DFT results

P2_1/c Ag2SiS3(001)/P4/nmm BaZrN2(001) stack
functional: r2SCAN+rVV10 with HSE06 band edges
valence band lineup (Ag2SiS3 measured from BaZrN2): -1.81 eV
conduction band lineup (Ag2SiS3 measured from BaZrN2): -1.28 eV

Pnma Sb2Se3(100)/P4/nmm BiOCl(001) stack
functional: r2SCAN+rVV10 with HSE06 band edges
valence band lineup (Sb2Se3 measured from BiOCl): 2.70 eV
conduction band lineup (Sb2Se3 measured from BiOCl): 0.682 eV

F-43m ZnS(111)A on P-3m1 Er2O2Se(0001)
functional: r2SCAN+rVV10 with HSE06 band edges
remark: 4f levels left out
valence band lineup (ZnS measured from Er2O2Se): -0.595 eV
conduction band lineup (ZnS measured from Er2O2Se): -0.165 eV

I4mm Pb2ZrTiO6(110) [perovskite (100)]/Pnma CsPbBr3(010) stack
functional: r2SCAN+rVV10 with HSE06 band edges
valence band lineup (Pb2ZrTiO6 measured from CsPbBr3): -1.58 eV
conduction band lineup (Pb2ZrTiO6 measured from CsPbBr3): 0.216 eV

P-3m1 SnSe2(0001) on C2/c NdNbO4(22-1)
functional: r2SCAN+rVV10 with HSE06 band edges
remark: 4f levels left out
valence band lineup (SnSe2 measured from NdNbO4): 1.23 eV
conduction band lineup (SnSe2 measured from NdNbO4): -2.69 eV

Fm-3m MgSe(100)/P4_12_12 MgAs4(101) stack
functional: r2SCAN+rVV10 with HSE06 band edges
valence band lineup (MgSe measured from MgAs4): -1.17 eV
conduction band lineup (MgSe measured from MgAs4): -0.0327 eV

F-43m GaAs(110)/P6_322 CaTa4O11(11-20) stack
functional: r2SCAN+rVV10 with HSE06 band edges
valence band lineup (GaAs measured from CaTa4O11): 3.42 eV
conduction band lineup (GaAs measured from CaTa4O11): -0.227 eV

P-4m2 AlInP2(100) [zincblende (110)]/Pm-3m BaSnO3(110) stack
functional: r2SCAN+rVV10 with HSE06 band edges
valence band lineup (AlInP2 measured from BaSnO3): 2.86 eV
conduction band lineup (AlInP2 measured from BaSnO3): 2.46 eV